DFT results

| Formula | Symmetry | System | Theory | Result |
|---|---|---|---|---|
| wurtzite SiGe | - | uniaxial [11-20] strain of -2.4% | GFN1-xTB (tight binding) | strain energy 4.802 meV atom⁻¹; uniaxial normal stress (compression negative) -2.803 GPa |
| wurtzite CdS | P63mc | +1.5% biaxial strain in the (0001) plane, other dimensions held | Stillinger-Weber (force field) | strain energy 5.215 meV atom⁻¹; avg. in-plane stress (+ = tension) 2.183 GPa |
| TiTaAl2 | Amm2 | +2% biaxial strain in the (010) plane | PET-MAD-S 1.6 (machine-learned potential) | strain energy 10.09 meV atom⁻¹; avg. in-plane stress (+ = tension) 4.849 GPa |
| MnNiF4 | Cmmm | +1% biaxial strain in the (001) plane | PET-OMat-S (machine-learned potential) | strain energy 1.117 meV atom⁻¹; avg. in-plane stress (+ = tension) 1.385 GPa |
| monoclinic SrCaAl$_{4}$Si$_{4}$ | P2/m | (001) biaxial strain, ε = -1% | RPBE | strain energy 2.088 meV atom⁻¹; avg. in-plane stress (+ = tension) -1.549 GPa |
| cubic CsHgBr$_{3}$ | Pm-3m | ε = -3% along [111], all other strain components zero | PBEsol | strain energy 4.129 meV atom⁻¹; uniaxial normal stress (compression negative) -1.281 GPa |
| MgFeO3 | R-3 | +4.5% biaxial strain in the (0001) plane, other dimensions held | CHGNet 0.3.0 (machine-learned potential) | strain energy 35.51 meV atom⁻¹; avg. in-plane stress (+ = tension) 12.40 GPa |
| zinc-blende indium(III) phosphide | - | uniaxial [111] strain of +1% | Vashishta (force field) | strain energy 0.752 meV atom⁻¹; uniaxial normal stress (compression negative) 0.961 GPa |
| monoclinic NbTi$_{5}$C$_{2}$N$_{2}$ | C2 | +2% (001) biaxial strain, out-of-plane dimension fixed | GFN1-xTB (tight binding) | strain energy 12.54 meV atom⁻¹; avg. in-plane stress (+ = tension) 8.809 GPa |
| orthorhombic MgHfFe$_{2}$Pt$_{2}$ | Imm2 | +2% (001) biaxial strain, out-of-plane dimension fixed | MACE-MPA-0 (machine-learned potential) | strain energy 14.02 meV atom⁻¹; avg. in-plane stress (+ = tension) 6.691 GPa |
| hexagonal manganese diboride | P6/mmm | +2.25% (0001) biaxial strain, out-of-plane dimension fixed | PET-OMat-S (machine-learned potential) | strain energy 18.66 meV atom⁻¹; avg. in-plane stress (+ = tension) 16.98 GPa |
| rhombohedral bismuth indate | R32 | +0.75% shear deformation between [1-100] and [11-20] | PBEsol | strain energy 0.121 meV atom⁻¹; shear component of the stress tensor 0.366 GPa |